{"compound": "rutile MgF2", "system": "W substituting for Mg", "method": "HSE06", "minimum W–F interatomic distance in charge state +1 [Å]": 2.04, "tungsten displacement from the lattice site in the +1 charge state [Å]": 0.00, "minimum W–F interatomic distance in charge state 0 [Å]": 2.08, "tungsten displacement from the lattice site in the 0 charge state [Å]": 0.01, "minimum W–F interatomic distance in charge state -2 [Å]": 2.03, "tungsten displacement from the lattice site in the -2 charge state [Å]": 0.83}
{"compound": "alpha-AlF3", "space_group": "R-3c", "system": "W substituting for Al", "method": "HSE06", "minimum W–F interatomic distance in charge state +3 [Å]": 1.82, "tungsten displacement from the lattice site in the +3 charge state [Å]": 0.00, "minimum W–F interatomic distance in charge state +2 [Å]": 1.86, "tungsten displacement from the lattice site in the +2 charge state [Å]": 0.00, "minimum W–F interatomic distance in charge state +1 [Å]": 1.94, "tungsten displacement from the lattice site in the +1 charge state [Å]": 0.00}
{"compound": "alpha-CaF2", "system": "W substituting for Ca", "method": "r²SCAN", "minimum W–F interatomic distance in charge state +4 [Å]": 1.90, "tungsten displacement from the lattice site in the +4 charge state [Å]": 0.03, "minimum W–F interatomic distance in charge state +3 [Å]": 1.99, "tungsten displacement from the lattice site in the +3 charge state [Å]": 0.03, "minimum W–F interatomic distance in charge state +2 [Å]": 2.10, "tungsten displacement from the lattice site in the +2 charge state [Å]": 0.00}